Calculated properties

LiNbCo$_{2}$ (Fm-3m, cubic); r2SCAN; maximum magnetic moment on an individual atom 1.33 μB; μ$_{0M}$ 0.00 T; magnitude of the spin polarization at the Fermi level 0.0 %; energetic preference for ferromagnetism over the lowest-lying alternative ordering -115 meV per magnetic atom